Computed values

atomic F adsorbed on bare C54-TiSi2(001), coverage 0.64 per nm²
functional: r2SCAN+rVV10
remark: not checked against measurements; the thin slab distorts; the surface is metastable, as it has a lower form
adsorption energy E$_{ads}$ (negative = exothermic): -5.69 eV
adsorption energy referenced to half a gas-phase F$_2$ molecule: -4.83 eV

adsorbed N$_2$H$_4$ on Mo(110) with preadsorbed (CH$_3$)$_3$CN at 2.9 per nm², surface cell area 1.75 nm²
functional: optB88-vdW//rev-vdW-DF2
remark: the same calculation in rev-vdW-DF2 missed its lab check on clean surfaces
E$_{ads}$ (negative if bound): -0.97 eV

Ni(MeCp)2 adsorbed on bare Cu(111), adsorbed as the whole molecule, 1.14 per square nanometre
functional: r2SCAN+rVV10
remark: this method missed its lab check
adsorption energy E$_{ads}$ (negative = exothermic): -1.12 eV

BuPO3H2 adsorbed on amorphous SiO2 with 4.1 OH per nm², coverage 0.69 per nm², intact
functional: r2SCAN+rVV10
remark: this method missed its lab check; one small patch, and a learned potential made the glass; the surface is metastable, as it has a lower form
adsorption energy E$_{ads}$ (negative = exothermic): -1.60 eV